Computed values

C$_3$H$_8$Cl$_5$N$_2$NaO$_2$Os [P-1], (001)-oriented surface, outermost layer H, subsurface C, H, a half layer of C, a half layer of H, a half layer of C, N, N and H, from the bulk band edges
functional: HSE06 hybrid DFT
electron affinity: 3.18 eV

CuP$_{10}$ [P-1], (-111)-oriented surface, outermost layer P, subsurface 2 Cu, from the bulk band edges
functional: r2SCAN+rVV10
electron affinity: 3.90 eV

C14H12CdN6O2S2 [P21/c]
functional: r2SCAN+rVV10
layer electron affinity: 3.36 eV
layer thickness between outermost nuclei: 11.59 Å
layer spacing in the crystal: 10.80 Å
shortest contact between layers: 1.90 Å

Sc3Ni4Ge4 [Immm], (121) surface, ending in Ni over Ge
functional: r2SCAN meta-GGA
work function: 4.24 eV

H$_6$HfK$_2$ [P-62m], $\mathrm{V_{H}}$, Wyckoff site 3g, x = 0.69, y = 0, z = 0.5
functional: r2SCAN with HSE06 band edges
transition level above valence band (+1/0): 2.81 eV
transition level below conduction band (+1/0): 2.07 eV
transition level above valence band (0/-1): 4.59 eV
transition level below conduction band (0/-1): 0.29 eV

GeSe$_{1.25}$S$_{0.75}$ [Fdd2], random solid solution
functional: r2SCAN+rVV10
energy of formation: -0.33 eV/atom

FeRhO$_3$ [R-3c], random solid solution
functional: r2SCAN+U
mean nearest neighbour distances (Fe–O): 2.04 Å
mean nearest neighbour distances (Rh–O): 2.05 Å

UP2S7 [Fddd], (111) surface, ending in half a plane of S over half a plane of S and S
functional: r2SCAN+rVV10
tensile surface stress averaged over directions: 0.0 N/m

Ag2CdSiS4 [Pmn21], In on Cd's site, in the growth that favours it most
functional: r2SCAN with HSE06 band edges
formation energy with Fermi level at valence band top (charge +1): -0.60 eV
formation energy with Fermi level at valence band top (charge -1): 2.82 eV

Ta2Ni21B6 [Fm-3m], dilute S solute
functional: r2SCAN meta-GGA
remark: it replaces Ta; with a chemical potential of -1.81 eV for the replaced atom
heat of solution from its element: -0.30 eV

CoMnP [Pnma], single tin impurity atom
functional: r2SCAN meta-GGA
remark: it replaces P; with a chemical potential of -1.55 eV for the replaced atom
heat of solution from its element: 1.79 eV

Cu$_2$In$_2$S$_3$Se [C2], $\mathrm{V_{Se}}$, under the most favorable growth conditions for the defect
functional: r2SCAN with HSE06 band edges
remark: further charges may be stable
formation energy with Fermi level at valence band top (charge 0): 1.06 eV

monoclinic germanium monoarsenide, (20-1)-oriented surface, outermost layer As, subsurface 2 As
functional: r2SCAN+rVV10
outer atoms move out from slab middle (As): -0.01 Å

AgSe$_2$Tm [P2$_1$2$_1$2$_1$], $\mathrm{F_{Se}}$, 4a position with (x, y, z) = (0.23, 0.58, 0.73)
functional: HSE06 hybrid DFT
remark: 4f levels left out
transition level above valence band (+1/-1): 1.75 eV
transition level below conduction band (+1/-1): 0.31 eV

NaBr·2H$_2$O [P2$_1$/c], (010)-oriented surface, outermost layer H, subsurface O
functional: r2SCAN+rVV10
outer atoms move out from slab middle (H): -0.17 Å

Mg$_3$Se$_2$Te [Cc], $\mathrm{Te_{i}}$
functional: r2SCAN+rVV10 with HSE06 band edges
transition level above valence band (+2/0): 1.02 eV
transition level below conduction band (+2/0): 2.23 eV
transition level above valence band (0/-2): 2.89 eV
transition level below conduction band (0/-2): 0.36 eV